Calculated properties

orthorhombic Zr$_2$SiGeO$_8$ (Pmmm), (010) in-plane biaxial strain of -1% | PET-MAD-S 1.6+D3(BJ) (machine-learned potential) | E$_{strained}$ − E$_{unstrained}$: 4.228 meV/atom | average in-plane stress (tensile positive): -6.445 GPa
alpha-Sn$_2$P$_2$O$_7$, (001) in-plane biaxial strain of -1.5% | GGA-PBEsol | E$_{strained}$ − E$_{unstrained}$: 2.386 meV/atom | average in-plane stress (tensile positive): -1.325 GPa